First-principles data

compound, space group, system, method, surface energy [J/m2]
monoclinic K4B10O15(OH)4, C2/c, "(100) facet, outermost layer H, subsurface a half-occupied layer of O, B, K, a half-occupied layer of O, O and O", r2SCAN meta-GGA, 0.40
rhombohedral NaYbS2, R-3m, "(0001) facet, outermost layer a half-occupied layer of Na, subsurface S", r2SCAN meta-GGA, 0.58
monoclinic TeO2 (tellurium dioxide), C2/c, "(100) facet, outermost layer O, subsurface Te", r2SCAN+rVV10, 0.41
tetragonal Ta3Si, P42/n, "(001) facet, outermost layer Ta (out of TaSi), subsurface Si (out of TaSi) and Ta", r2SCAN meta-GGA, 2.84
TiNbC2, P4/mmm, "(100) surface, ending in half a plane of NbC over TiC", r2SCAN meta-GGA, 2.44
rhombohedral Al6Ge5, R-3c, "(01-12) facet, outermost layer Al, subsurface Ge", r2SCAN meta-GGA, 0.71
monoclinic Ca5MnO6, C2/m, "(101) facet, outermost layer Ca5MnO6, subsurface Ca5MnO6", r2SCAN+U, 0.77
monoclinic La2TiVO6, P21/c, "(010) facet, outermost layer O, subsurface O and La", r2SCAN+U, 1.33
tetragonal FePt4, I4/m, "(121) facet, outermost layer FePt4, subsurface FePt4", r2SCAN meta-GGA, 1.64
monoclinic La3BCCl3, P21/m, "(100) facet, outermost layer Cl, subsurface Cl and La", r2SCAN meta-GGA, 0.30
orthorhombic Na2LiGaAs2, Cmce, "(110) facet, outermost layer Na, subsurface As and Ga", r2SCAN meta-GGA, 0.60
MnHfO3, R-3, "(10-17) surface, ending in O over Mn, O and HfO", r2SCAN+U, 0.94
pyromorphite (lead chlorophosphate), -, "(10-12) facet, outermost layer O (out of Pb2O), subsurface O (out of Pb2O2), O, a half-occupied layer of Pb2P2O2, Pb2O (out of Pb2O2), 2 Pb (out of Pb2O) and O", r2SCAN meta-GGA, 0.41
Ti2ZnB2, Cmmm, "(110) surface, ending in half a plane of Zn over B", r2SCAN meta-GGA, 3.09
tetragonal NbF4 (niobium tetrafluoride), I4/mmm, "(001) facet, outermost layer F, subsurface NbF2", r2SCAN+rVV10, 0.23
monoclinic BaSn2O2(OH)2, P21/m, "(10-1) facet, outermost layer H (out of OH), subsurface O (out of OH) and H", r2SCAN+rVV10, 0.43
tetragonal YCuP2, P4/nmm, "(001) facet, outermost layer a half-occupied layer of P, subsurface Y", r2SCAN meta-GGA, 1.19
tetragonal ZrNiGa2, I4mm, "(110) facet, outermost layer a half-occupied layer of Ni2Ga4, subsurface Zr", r2SCAN meta-GGA, 1.65
monoclinic Ba2GeTe2Se2, P21/m, "(10-1) facet, outermost layer Ba, subsurface Te", r2SCAN+rVV10, 0.32
tetragonal CaCu2P2, I4/mmm, "(103) facet, outermost layer Cu, subsurface P", r2SCAN meta-GGA, 0.43
orthorhombic ErPdP, Pnma, "(210) facet, outermost layer P, subsurface Er", r2SCAN meta-GGA, 1.08
tetragonal HoSe2, P4/nmm, "(001) facet, outermost layer Se, subsurface Ho", r2SCAN meta-GGA, 0.53
rhombohedral Bi6IrO12, R-3, "(11-20) facet, outermost layer Bi, subsurface O and BiO", r2SCAN meta-GGA, 0.30
orthorhombic TlCrO3, Pnma, "(100) facet, outermost layer 2 O, subsurface TlO", r2SCAN+U, 1.41